Simulation summary

With optB88-vdW, we obtain for a neutral Sc-on-Se antisite in ScSe<sub>2</sub>Y [P-3m1] (36-atom supercell, elemental reference states) (remark: doubtful: it includes the strain energy of another functional's geometry) a formation enthalpy of 6.69 eV.